First-principles data

## amorphous Si3N4 with 4.3 NH2 and 4.3 NH per nm², etch step (*N)2(*NH)SiF + HF(g) + NH3(g) → (*N)(*NH)SiF2 + *NH + NH3(g) (HF breaking the Si-N back bond (to *N), with NH3 as the proton's relay), at the Si that starts bonded to F at 1.61, N at 1.70, N at 1.78 and N at 1.82 Å, whose 1.78 Å bond breaks, 1.16 nm² cell
r2SCAN+rVV10 results
remark: one patch of a glass that a learned potential made; one site of one small amorphous model; other bonds change too; the saddle covers only part of the step; the surface is metastable, as it has a lower form
zero-point correction to the activation barrier (from an intermediate): -0.04 eV
ZPE correction to ETS (referenced to the separated reactants): 0.19 eV

## H/Si(111) at a coverage of one H on every top-layer Si atom, etch step (*Si)2SiBr2 → the surface without it + SiBr2(g) (SiBr2 leaving; once the site has reacted with 1 HBr), computational cell spanning 1.15 nm² in the surface plane
r2SCAN+rVV10 results
remark: the saddle may be that of another motion
zero-point correction to the activation barrier: -0.09 eV

## α-cristobalite SiO2(101) surface with 4.9 single silanol groups/nm², reaction O-H* + ZrBr4 → O-ZrBr3* + HBr (first ligand exchange), calculated in a cell of 1.63 square nanometers
r2SCAN+rVV10 results
zero-point vibrational energy (ZPVE) correction to the barrier from the adsorbed state: -0.07 eV
ΔZPE‡ relative to the separated reactants: -0.05 eV
zero-point vibrational energy (ZPVE) correction to the adsorption energy prior to reaction: 0.03 eV
ZPE correction to the reaction energy from separated reactants to separated products: -0.13 eV

## clean TiN(100), reaction AlMe2Cl → AlMeCl* + Me* (dissociative adsorption), cell cross-section 1.16 nm² parallel to the surface
r2SCAN+rVV10 results
remark: its electronic state is in doubt
ZPE contribution to the surface reaction barrier Ea, referenced to the adsorbed reactant: -0.04 eV
zero-point correction to ETS, with the separated reactants as the zero of energy: 0.02 eV
ZPE contribution to the adsorption energy of the precursor state before reaction: 0.07 eV
zero-point vibrational contribution to the energy of reaction, with the separated reactants as the zero of energy and the product as the final state: 0.03 eV

## clean (1-102) face of α-phase Al2O3, etch step *OH + *OH → *O + H2O(g) (H2O forming from OH and a neighbouring OH; once the site has reacted with 2 HF), computational cell spanning 1.22 nm² in the surface plane
r2SCAN+rVV10 results
remark: the initial surface may have a lower form
zero-point correction to the activation barrier: -0.12 eV
zero-point vibrational energy correction to the reaction energy, products at infinite separation: -0.16 eV

## otherwise clean Ge(001)-(2×1) surface, reaction SiH2CH3* → SiH(CH3)* + H* (decomposition of an adsorbed fragment; the group's H moves to a surface Ge atom that is bonded to its site, and its Si atom bonds to a surface Ge atom that is bonded to its site) at neighbouring atoms of two dimers in one row (Ge-SiH2CH3 and Ge-H), cell cross-section 2.56 nm² parallel to the surface
r2SCAN+rVV10 results
remark: the reference surface relaxed to a lower form
zero-point correction to the activation barrier: -0.06 eV

## (10-10) surface of AlN with one NH2 group on each outermost aluminum atom and one hydrogen atom on each outermost nitrogen atom, reaction N-AlMe2* + NH2 → N-AlMe(CH2)* + NH3 (hydrogen abstraction by a radical; following N-H* + AlMe3 → N-AlMe2* + CH4; the grafted Al is bonded to one N and one NH2 of the surface), calculated in a cell of 0.93 square nanometers
r2SCAN+rVV10 results
zero-point vibrational energy (ZPVE) correction to the barrier from the adsorbed state: -0.10 eV
zero-point vibrational energy (ZPVE) correction to the adsorption energy prior to reaction: 0.08 eV

## amorphous InGaZnO4 with 6.9 OH groups per square nanometer, reaction O-SiCl3* + H2O → O-SiCl2(OH)* + HCl (co-reactant's ligand exchange; following O-H* + SiCl4 → O-SiCl3* + HCl; the grafted Si is bonded to one O of the surface), cell cross-section 1.16 nm² parallel to the surface
r2SCAN+rVV10 results
remark: one patch of a glass that a learned potential made
ZPE contribution to the surface reaction barrier Ea, referenced to the adsorbed reactant: 0.00 eV
zero-point correction to ETS, with the separated reactants as the zero of energy: 0.13 eV
ZPE contribution to the adsorption energy of the precursor state before reaction: 0.13 eV
ZPE correction to the reaction energy, separated reactants → separated products: -0.03 eV

## (10-10) surface of ruthenium carrying 9.8 F per nm² on the terrace, etch step *RuO2 + *F → RuO2F(g) (the Ru is an adatom, and takes F from the terrace), simulation cell with a 0.92 nm² cross-section parallel to the surface
r2SCAN+rVV10 results
remark: r2SCAN+rVV10's magnetism here may be an artefact
zero-point correction to the activation barrier: -0.01 eV

## otherwise clean Ge(111)-2×2 with adatoms, reaction Br* + H* → HBr(g) (recombinative desorption) at an adatom and the nearest rest atom (Ge-Br and Sn-H), 1.66 nm² cell
r2SCAN+rVV10 results
zero-point correction to the activation barrier: -0.08 eV
change in zero-point energy on reaction to the separated products: -0.04 eV

## diamond(100)-(2×1), with one F on each dimer atom, etch step (*C)2CF2 + H(g) → (*C)CHF2 + *C• (H• breaking the C-C back bond; once the site has reacted with 1 F2), 1.01 nm² cell
r2SCAN+rVV10 results
zero-point energy contribution to the activation energy from the adsorbed state: 0.06 eV
ZPE(TS) − ZPE(separated reactants): 0.08 eV
zero-point energy contribution to the adsorption energy prior to reaction: 0.03 eV
difference in zero-point vibrational energy between the product and the separated reactants: 0.30 eV